Calculated properties

PBEsol+D3 gives aluminum substituting for tin (site 4 of 7) in Mg1 O8 Sn7 (space group I4mm) (1 out of 14) (remark: doubtful: it includes the strain energy of another functional's geometry) a substitution energy of -1.43 eV.
r²SCAN+SOC gives the (0 0 1) surface plane of Au3 Cu2 (space group C2/m) (slab thickness = 8.9 Å) (remark: doubtful: the k-mesh, or the interpolation on it, may be too coarse) a density of states within about 0.2 eV of the Fermi level of 0.264 states/eV per atom.
TASK gives Ce1 Sb1 Sc1 (space group I4/mmm) a density of states within about 0.2 eV of the Fermi level of 1.885 states/eV per atom, a spin polarisation near the Fermi level of 91.40 % and a largest spin moment on one atom of 1.376 μB.
r²SCAN+rVV10 predicts that the (11-20) surface plane of Ba1 Cu1 Ge1 Sr1 (space group R3m) (slab thickness = 4.3 Å) has a work function of 2.54 eV.
HSE predicts that the (0 1 0) surface plane of Al2 Ca3 Si2 (space group Immm) (slab thickness = 8.9 Å) (remark: doubtful) has a density of states within about 0.2 eV of the Fermi level of 0.419 states/eV per atom.
r²SCAN+D3(BJ) gives carbon substituting for nitrogen (site 3 of 6) in Al2 In2 N3 Sb1 (space group Pm) (1 out of 12) (remark: doubtful: it includes the strain energy of another functional's geometry) a substitution energy of 1.80 eV.
GGA-PBEsol gives arsenic substituting for sulfur in Pt1 Rh2 S4 (space group I4_1/amd) (1 out of 16) a density of states within about 0.4 eV of the Fermi level of 0.501 states/eV per atom.
optPBE-vdW gives a neutral Sr vacancy (16-fold site) in Sr3Zn2Al7 (space group C2/m) (36-atom cell) a density of states within about 0.4 eV of the Fermi level of 0.385 states/eV per atom.
GGA-PBEsol predicts that the (0 1 0) surface plane of Rh5 V1 (space group Cmmm) (slab thickness = 5.6 Å) has a work function of 4.89 eV.
BLYP+D3(BJ) predicts that Bi4 O3 S3 (space group Cc) (remark: doubtful: it includes the strain energy of another functional's geometry) has a formation energy of -0.78 eV/atom.
HSE predicts that lead substituting for tin in tin(II) oxalate (space group C2/c) (1 out of 6) has a theoretical widest gap near the Fermi level of 3.750 eV and a theoretical gap between filled and empty levels of 3.750 eV.
HLE17 gives arsenic substituting for germanium in ilmenite-type magnesium metagermanate (space group R-3) (1 out of 8) a net spin moment of the cell of 1.011 μB and a largest spin moment on one atom of 0.237 μB.
PET-OMat-S (machine-learned potential) predicts that I substituting for S (4-fold site) in BaCo2S3 (space group Cmcm) (1 in 12) (remark: doubtful: it relaxed to a cell whose proportions differ from the given one's by over 8%) has a substitution energy of 1.68 eV.
r²SCAN predicts that the (0 0 1) surface plane of barium tellurate (space group P2_1/c) (slab thickness = 6.8 Å) has an electron affinity of 2.38 eV.
r²SCAN gives gallium substituting for cobalt in Al1 Co2 Si2 (space group P-3m1) (1 out of 12) a substitution energy of 2.30 eV.
HISS gives the (1 0 0) surface plane of As2 Au4 Ba1 (space group C2/m) (slab thickness = 4.0 Å) (remark: doubtful) a work function of 3.86 eV.
PET-OMat-S (machine-learned potential) predicts that LaCoBC (space group P4/nmm) has a lowest optical phonon at the zone centre (negative if imaginary) of 95.78 cm⁻¹.
r²SCAN+rVV10 predicts that a neutral Ti-on-Si antisite (3-fold site) in ScCoTiSi2 (space group C2/m) (30-atom cell) has a density of states within about 0.4 eV of the Fermi level of 0.639 states/eV per atom.
HSE predicts that Ca1 I3 Tl1 (space group P2_1/m) has a mean electron effective mass of 0.58 m_e.
LDA gives the (1 0 0) surface plane of Mn1 V10 (space group C2/m) (slab thickness = 13.7 Å) a work function of 4.19 eV.
PET-OMat-S+D3(BJ) (machine-learned potential) predicts that a two-dimensional crystal of Hf2 S4 Se2 Zr1 (space group Cm) (layer count 2) has a cleavage energy of 0.43 J/m2.
HSE predicts that neutral interstitial lanthanum in La3 Ru2 Sn7 (space group P2/m) (24 atoms per supercell, pure elements as reference) (remark: doubtful: it includes the strain energy of another functional's geometry) has a formation energy of 3.13 eV.
HISS predicts that Pd13 Rh2 (space group P-1) has a theoretical band gap of 0.00 eV.
GGA-PBEsol predicts that At3 K1 Rb2 (space group P-3m1) has a theoretical smallest direct gap of 2.922 eV.
GGA-PBEsol predicts that the (1 0 1) surface plane of N2 Te1 U2 (space group I4/mmm) (slab thickness = 7.3 Å) has a work function of 2.25 eV.
SevenNet-l3i5 (machine-learned potential) gives neutral lithium at an interstitial site in ordered Mg0.125Zn0.875O (space group C2) (32 atoms per supercell, pure elements as reference) a formation energy of -0.67 eV.
optB86b-vdW gives the (1 1 0) surface plane of Hf2 Pt1 V1 (space group P4/mmm) (slab thickness = 6.9 Å) a work function of 4.26 eV.
SOGGA gives a neutral Ti-on-Co antisite (next to 10 Co and 2 Ti) in TiCo8 (space group I4/mmm) (27-atom cell, Ti-rich) (remark: doubtful: it includes the strain energy of another functional's geometry) a formation energy of -0.89 eV.
r²SCAN+D3(BJ)-ATM gives a two-dimensional crystal of α-triniobium octabromide (layer count 2) a cleavage energy of 0.24 J/m2.
r²SCAN+D3(BJ)-ATM predicts that neutral antisite niobium on the tin sublattice in Ge2 Nb5 Sn1 (space group Fmmm) (calculated in a cell of 32 atoms) has a density of states within about 0.4 eV of the Fermi level of 0.473 states/eV per atom.
GGA-PBEsol predicts that neutral hydrogen at an interstitial site in Cu2 Gd1 O4 (space group I4_1/a) (calculated in a cell of 28 atoms) has a density of states within about 0.4 eV of the Fermi level of 0.377 states/eV per atom, a spin polarisation near the Fermi level of 10.23 %, a net spin moment of the cell of 30.91 μB and a largest spin moment on one atom of 6.888 μB.
GGA-PBEsol predicts that the (0 0 1) surface plane of Fe3 Si4 (space group C2/m) (slab thickness = 13.3 Å) has a net magnetic moment of 0.32 μB/atom.